Simulation summary

Q: What does r²SCAN+U give for Rb4CuHg3F12 (I4/mmm, no. 139)?
A: The V/N is 17.6 Å3/atom.

Task: estimate the r²SCAN result for Sc3CBi (Pm-3m, no. 221).
Answer: intensity reflection coefficient at 450 nm 31 %, intensity reflection coefficient at 550 nm 36 %, intensity reflection coefficient at 633 nm 38 % and intensity reflection coefficient at 650 nm 39 %

Q: What does r²SCAN give for NaAlSbH (R-3m)?
A: The me* (∥ ab) is 0.23 mₑ and the electron effective mass along c is 0.65 mₑ.

Task: estimate the r²SCAN+rVV10 result for Cs4AsH (C2/c).
Answer: magnitude of the H quadrupole coupling constant 0.0027 MHz and highest NQR transition frequency for H 0.0023 MHz

Task: estimate the r²SCAN result for Ni5Ga (Cmmm).
Answer: E_f -0.17 eV per atom

Q: What does r²SCAN+rVV10 give for C9H18Cl2N6OS (P-1)?
A: The n-type DOS effective mass is 5.8 mₑ, the conduction band effective density of states Nc at 300 K is 3.5e+20 per cm³, the energy difference between the first and second conduction bands is 0.08 eV, the hole effective mass mp* is 4.2 mₑ, the valence-band density-of-states effective mass is 10 mₑ and the Nv at 300 K is 8.4e+20 per cm³.

Task: estimate the r²SCAN result for Mg4IrCu3 (P4/mmm, no. 123) (remark: metallic, and in good metals electrons carry most of the heat).
Answer: electronic thermal conductivity κe at 300 K estimated using the Wiedemann-Franz law 82 W/m-K, B/G ratio 2.79, vl 4.55 km s⁻¹, transverse sound velocity 2.24 km s⁻¹, mean sound speed 2.51 km s⁻¹, Debye temp. 303 K and glass limit of κ_lat 0.82 W/m-K

Q: What does r²SCAN give for SrMg2In (P4/nmm, no. 129)?
A: The imaginary dielectric function ε2 (interband only) at 0.5 eV is 24, the imaginary dielectric function ε2 (interband only) at 0.75 eV is 26, the imaginary dielectric function ε2 (interband only) at 1 eV is 38, the imaginary dielectric function ε2 (interband only) at 1.25 eV is 41, the imaginary dielectric function ε2 (interband only) at 1.5 eV is 31 and the imaginary dielectric function ε2 (interband only) at 2 eV is 21.

Task: estimate the r²SCAN result for Ca3ScIn4 (P4/mmm, no. 123).
Answer: electronic DOS at the Fermi energy 0.44 per eV per atom

Task: estimate the r²SCAN+rVV10 result for C7H7NS5 (P2_1/c, no. 14).
Answer: ΔE_hull 241 meV/atom, cohesive energy 4.44 eV per atom and density ρ 1.65 g/cm3

Q: What does r²SCAN give for Sc3Se (Pnma, no. 62)?
A: The magnetic moment is 0.00 Bohr magnetons per atom.

Q: What does r²SCAN give for MgAg6Al6 (P6/mmm, no. 191)?
A: The free-carrier plasma energy without interband screening is 4.90 eV, the smallest principal value of unscreened ħω_p is 4.80 eV, the lowest volume plasmon energy Ep is 11.89 eV, the −ε′/ε″ (633 nm) is 0.63, the solar-weighted absorptance of an optically thick sample is 28 % and the luminous transmittance T_lum for a 10 nm thin film is 16 %.